Calculated properties

Within r2SCAN+U, by a search for non-collinear orders, KBa2SrCrTiRu2O12 in Cmme is found to have a net magnetic moment (non-collinear calculation) of 1.89 μB per formula unit.
TaO2(NO3) in P-1 was studied in r2SCAN+rVV10, where its cell volume per atom equals 11.9 A^3/atom.
Within r2SCAN, NiZnP2 in Cmcm is found to have a density of 4.64 g/cm^3, an energy relative to competing phases of 129 meV/atom, an E_coh of 3.49 eV/atom and a N(EF) of 0.49 per eV per atom.
Within r2SCAN+U, NiCr3O6 in Pc is found to have a heat of formation of -2.03 eV/atom.
Zr7B3 in P-6m2 was studied in r2SCAN, where its density equals 6.39 g/cm^3, its energy relative to competing phases equals 12 meV/atom, its E_coh equals 6.31 eV/atom and its N(EF) equals 0.48 per eV per atom.
Within r2SCAN+U, Li2CrO3 in Fddd is found to have a maximum altermagnetic splitting ΔE_max of 0.22 eV, an average altermagnetic spin splitting of 0.054 eV and an energy gain of the most stable altermagnetic configuration over the lowest non-altermagnetic one of 4.5 meV per magnetic atom.
The (201) surface of V6RuTl in Pm-3 was studied in r2SCAN, where its surface energy per unit area equals 2.39 J m-2.
Within r2SCAN+rVV10, V2OTe2 in I4/mmm is found to have a density of 5.78 g/cm^3, an energy relative to competing phases of 41 meV/atom, an E_coh of 4.77 eV/atom and a N(EF) of 0.48 per eV per atom.